[LAK on r²SCAN geometries] amorphous In-Ga-Zn-O (In:Ga:Zn = 1:3:6), O atom (bonded to 1 In and 3 Zn; 3.37 Å from the defect) at an O vacancy holding one H (charge -1; as H on metal; the missing O was bonded to 1 Ga and 3 Zn; nearest metals Zn at 1.5 Å, Ga at 1.7 Å, Zn at 2.0 Å, Zn at 2.3 Å and Ga at 3.5 Å) (remark: such values missed their lab check; a learned potential made the glass; metals trap two of the electrons, and in HSE06 such forms are almost never as stable as charge +1): NQCC C_Q for ¹⁷O = 1.40 MHz
[r²SCAN ΔSCF on r²SCAN+rVV10 geometries] clean GaAs(110) surface, C atom (bonded to O and 2 C) of intact adsorbed hexafluoroacetylacetone (enol), coverage 0.74 per nm² (remark: not checked against measurements; less sure, as electrons probably drifted into a level that the hole pulls down): C 1s core-level shift vs. gas-phase hexafluoroacetylacetone (reference C bonded to O and 2 C, 1.23, 1.43 and 1.54 Å from its non-H neighbours) = -3.21 eV, final-state (screening) part of the C 1s shift (relative to C bonded to O and 2 C in gaseous Hhfac, 1.23, 1.43 and 1.54 Å from its heavy neighbours) = -1.82 eV
[PBEsol ΔSCF on r²SCAN geometries] zinc-blende aluminum arsenide, scandium substituting for aluminum, charge 0, atom: Al with 4 As at 2.45 to 2.46 Å, 4.1 Å from the defect (remark: such values missed their lab check, which had only other elements; one k-point can split like atoms by about 0.3 eV): Al 2p core-level shift (CLS) referenced to the ideal bulk crystal = 0.01 eV
[rev-vdW-DF2] reaction Ir(C2H4)2(acac)* → Ir(C2H4)2* + acac* on Ir(111) precovered with 7.4 O per nm², 1.61 nm² cell, acac: acetylacetonate: Ir-O bond length in the transition state (breaking bond) = 2.79 Å, transition-state imaginary-mode wavenumber with immobile slab atoms, sign dropped = 77 1/cm, net Bader charge on the adsorbate in the activated complex = 0.32 e, zero-point energy correction to the forward activation energy = -0.09 eV
[DFT-r2SCAN] oxygen-doped cubic BN (space group F-43m), 1.56% N-site substitution, 1.3×10²¹ cm⁻³, periodic array of neutral dopants, at the undoped r2SCAN lattice, no spin-orbit coupling (remark: not checked against measurements): E_F − E_CBM of the pure host at equal electron concentration with a homogeneous compensating background charge = 0.481 eV
[rev-vdW-DF2//r²SCAN+rVV10] bare Ni(111), reaction TiCl4 → TiCl3* + Cl* (dissociative adsorption), 0.83 nm² cell (remark: not checked against measurements): pre-reaction adsorption energy, negative when bound = -1.95 eV, reaction energy relative to the separated reactants = -1.81 eV, reaction energy at the most stable site found, from separated reactants to product = -2.07 eV
[optB88-vdW//rev-vdW-DF2] surface reaction SiH3CH3* → SiH2CH3* + H* over PtSi(011), Si-terminated, axes b < a < c, with a preadsorbed Si density of 15.8 per nm², 1.58 nm² cell (remark: not checked against measurements; the surface itself rearranges; the layer rearranges into a lower form than its reference; an adsorbed state may be short-lived; the search may have missed a lower arrangement of the layer): reaction energy for separately adsorbed reactants and products = -1.48 eV
[DFT-r2SCAN] amorphous In-Ga-Zn-O (In:Ga:Zn = 3:1:1), O atom (bonded to 3 In; 2.83 Å from the defect) at an O vacancy (charge 0; the missing O was bonded to 2 In and 1 Ga; nearest metals In at 1.4 Å, Ga at 1.8 Å, In at 2.9 Å, In at 3.3 Å and Zn at 3.5 Å) (remark: such values missed their lab check; a learned potential made the glass; includes a lasting rearrangement of the glass): NQCC C_Q for ¹⁷O = 3.22 MHz, EFG tensor asymmetry = 0.53